Compound & System & Theory & Remark & Result \\
\hline
the reaction N2H4* → 2 NH2* on Ir(111) precovered with 2.9 CH2CHCH2 per nm² & 1.03 nm² cell & harmonic transition-state theory on RPBE//rev-vdW-DF2 & the layer rearranges into a higher form than its reference, and a lower one may exist & 200 °C forward rate constant, log10(k/s⁻¹) 8.0; 300 °C forward rate constant, log10(k/s⁻¹) 8.7; 400 °C forward rate constant, log10(k/s⁻¹) 9.3; log10 of the site-normalized backward rate constant in s⁻¹ at unit coverages, 300 °C 0.1 \\
the reaction SiBr3CH3* → SiBr3* + CH3* on Si-terminated ZrSi2(021) (axes c < a < b) & - & harmonic transition-state theory on optB88-vdW//rev-vdW-DF2 & the same calculation in rev-vdW-DF2 missed its lab check on barriers; only an estimate, as no saddle converged; further bonds break past the saddle & 200 °C forward rate constant, log10(k/s⁻¹) 0.6; 300 °C forward rate constant, log10(k/s⁻¹) 2.7; 400 °C forward rate constant, log10(k/s⁻¹) 4.1; log10 of the site-normalized backward rate constant in s⁻¹ at unit coverages, 300 °C -7.0; log10 of the reactive uptake coefficient per gas-surface collision at T = 300 °C -9.2 \\